Simulation summary

B<sub>P</sub> in ordered Ga<sub>0.25</sub>Al<sub>0.75</sub>P (space group P-43m, #215) (alloy with an ordered atomic arrangement) was studied in DFT-HSE06, where its zero-phonon energy for electron capture at a centre of charge -1 equals 1.11 eV, its structural relaxation energy after a defect of charge -1 captures an electron equals 0.36 eV, its average phonon energy for electron capture in charge state -1 equals 47 meV, its lower bound on the Huang–Rhys factor S for electron capture in charge state -1 equals 7.6, its classical ΔE<sub>b</sub> for nonradiative electron capture at charge -1 equals 0.40 eV and its PL peak position for radiative electron capture by the -1 charge state equals 0.76 eV.

Bi<sub>Mg</sub> in ordered Mg<sub>0.75</sub>Cd<sub>0.25</sub>Te (space group P-43m, #215) (alloy with an ordered atomic arrangement) was studied in DD-RSH-CAM, where its ZPL for capture of a valence-band hole (initial charge state 0) equals 2.17 eV, its reorganization energy for hole capture by the q = 0 defect equals 0.83 eV, its average phonon energy for hole capture in charge state 0 equals 12 meV, its lower bound on the Huang–Rhys factor S for hole capture in charge state 0 equals 67.7, its classical nonradiative hole-trapping barrier (defect charge 0 before capture) equals 0.54 eV and its emission peak energy for radiative hole capture in charge state 0 equals 1.34 eV.

Ba on Mg's site in rutile MgF2 (space group P42/mnm) was studied in r2SCAN with HSE06 band edges + a polaron self-interaction correction, where its zero-phonon energy for electron capture at a centre of charge +1 equals 7.55 eV, its structural relaxation energy after a defect of charge +1 captures an electron equals 2.60 eV, its average phonon energy for electron capture in charge state +1 equals 63 meV, its lower bound on the Huang–Rhys factor S for electron capture in charge state +1 equals 41.1, its classical ΔE<sub>b</sub> for nonradiative electron capture at charge +1 equals 2.36 eV and its free-to-bound emission linewidth at 300 K (electron capture in charge state +1) equals 1.04 eV.

Ba on Al's site in InAl3As4 (space group P-43m) (an ordered alloy) was studied in DD-RSH-CAM (remark: this method missed its lab check on levels), where its zero-phonon energy for electron capture at a centre of charge 0 equals 1.35 eV, its structural relaxation energy after a defect of charge 0 captures an electron equals 0.24 eV, its average phonon energy for electron capture in charge state 0 equals 23 meV, its classical ΔE<sub>b</sub> for nonradiative electron capture at charge 0 equals 1.31 eV, its PL peak position for radiative electron capture by the 0 charge state equals 1.11 eV and its free-to-bound emission linewidth at 300 K (electron capture in charge state 0) equals 0.27 eV.

Ni on Dy's site in Dy2O3 (space group Ia-3) (on the 8a site with 6 O neighbours at a mean 2.28 Å) was studied in r2SCAN with HSE06 band edges (remark: a charge may not be stable; this method missed its lab check on levels), where its zero-phonon energy for electron capture at a centre of charge 0 equals 3.59 eV, its structural relaxation energy after a defect of charge 0 captures an electron equals 1.15 eV, its average phonon energy for electron capture in charge state 0 equals 57 meV, its lower bound on the Huang–Rhys factor S for electron capture in charge state 0 equals 20.1, its classical ΔE<sub>b</sub> for nonradiative electron capture at charge 0 equals 1.28 eV and its free-to-bound emission linewidth at 300 K (electron capture in charge state 0) equals 0.68 eV.

Pb<sub>Al</sub> in luzonite Ga<sub>0.75</sub>Al<sub>0.25</sub>As (alloy with an ordered atomic arrangement) was studied in DFT-HSE06 (remark: this method missed its lab check on levels), where its ZPL for capture of a valence-band hole (initial charge state 0) equals 1.46 eV, its reorganization energy for hole capture by the q = 0 defect equals 0.18 eV, its average phonon energy for hole capture in charge state 0 equals 24 meV, its lower bound on the Huang–Rhys factor S for hole capture in charge state 0 equals 7.8, its classical nonradiative hole-trapping barrier (defect charge 0 before capture) equals 2.23 eV and its emission peak energy for radiative hole capture in charge state 0 equals 1.28 eV.

Ar<sub>i</sub> in ordered Sc<sub>0.125</sub>Al<sub>0.875</sub>N (space group Cm, #8) (alloy with an ordered atomic arrangement) was studied in DD-RSH-CAM (remark: the carriers may be the host's own; a lower state may be missing; a charge may not be stable; not converged with the cell's size; this method missed its lab check on levels), where its zero-phonon energy for electron capture at a centre of charge +1 equals 3.64 eV, its structural relaxation energy after a defect of charge +1 captures an electron equals 1.15 eV, its average phonon energy for electron capture in charge state +1 equals 76 meV, its lower bound on the Huang–Rhys factor S for electron capture in charge state +1 equals 15.2, its classical ΔE<sub>b</sub> for nonradiative electron capture at charge +1 equals 1.36 eV and its PL peak position for radiative electron capture by the +1 charge state equals 2.49 eV.

Within r2SCAN+rVV10 with HSE06 band edges, Ca on Mo's site in 2H-MoSe2 (space group P63/mmc) is found to have a ZPL for capture of a valence-band hole (initial charge state -2) of 0.89 eV, a reorganization energy for hole capture by the q = -2 defect of 0.04 eV and an emission FWHM at 300 K for hole capture in charge state -2 of 0.11 eV.